Calculated properties

Compound  System  Theory  Result
the third transition state in the aqueous cleavage of the Ge-O bond of Ge(OH)3-OH by HF  3 further explicit waters, etchant at 1 mol/L, associative path; at this point: Ge-O breaks  B3LYP-D4/C-PCM  internuclear distance of the scissile Ge–O bond to the leaving group 2.817 Å; magnitude of the imaginary wavenumber 77 cm^-1
first transition state in the aqueous cleavage of the Ge-O bond of Ge(OH)2F-OSiH3 (a cluster model of SiGe's oxide) by F⁻  3 further explicit waters, etchant at 1 mol/L, associative path; at this point: Ge-F forms  B3LYP-D4/C-PCM  internuclear distance of the scissile Ge–O bond to the leaving group 1.759 Å; magnitude of the imaginary wavenumber 86 cm^-1; Ge···F distance for the bond being formed 2.743 Å; entering group–reaction centre–leaving group angle 82 deg